{"formula": "Zr₄GeC₂As", "sg": "P6̄m2", "xc": "r2SCAN meta-GGA", "basal-plane ρe-ph at 300 K [μΩ cm]": 26.99, "phonon-limited electrical resistivity ρc at 300 K [μΩ cm]": 96.70, "electron-phonon mass enhancement parameter λ": 0.365, "electron mean free path λ (300 K) [nm]": 6.406}
{"formula": "LaTaO4", "sg": "C2/c", "xc": "DFT (PBEsol)", "frequency of the highest optical mode at Γ in the computed cell [cm-1]": 784.5}
{"formula": "barium lanthanum niobium oxide Ba₂LaNbO₆", "sg": "R3̄", "case": "biaxially strained by +1.6% in the (0001) plane", "xc": "HSE06 hybrid DFT", "theoretical energy band gap [eV]": 4.56}
{"formula": "Sc2AsTe", "sg": "R3m", "xc": "r2SCAN meta-GGA", "near-Fermi-level density of states (DOS, window half-width ≈ 0.2 eV) [states/eV per atom]": 0.557, "average Fermi velocity [10⁵ m/s]": 3.316, "polarization-averaged intraband plasma energy [eV]": 2.880, "ωp (basal plane) [eV]": 3.390, "free-carrier plasma energy in the c direction [eV]": 1.374, "direction-averaged ρλ [10⁻¹⁶ Ω m²]": 21.76}
{"formula": "hafnium tungsten nitride Hf₃WN₄", "sg": "Cmmm", "xc": "HSE06 hybrid DFT", "theoretical energy band gap [eV]": 0.00}
{"formula": "SnSiGe₂", "sg": "Pmn2₁", "xc": "r2SCAN meta-GGA", "mean bond length at the Si site for 4-fold coordination [Å]": 2.472}
{"formula": "W₂Mo₂Se₇S", "sg": "Cm", "case": "uniaxial strain ∥ [001]: -1.5%", "xc": "DFT-LDA", "elastic strain energy [meV/atom]": 2.715, "uniaxial normal stress (compression negative) [GPa]": -3.037}
{"formula": "intermetallic Ni₂CuIn", "sg": "I4/mmm", "xc": "HSE06 hybrid DFT", "theoretical energy band gap [eV]": 0.00}